DFT results

| Compound | Case | Functional | Remark | Charge state stable throughout the band gap of amorphous InGaZn4O7 [e] |
|---|---|---|---|---|
| interstitial Na near the interface of amorphous Al2O3 on amorphous InGaZn4O7 | 1.4 Å into the amorphous Al2O3 from interface 1, bonded to 6 O at charge +1 | HSE06 | one site in one model; shallow levels aren't counted | 1 |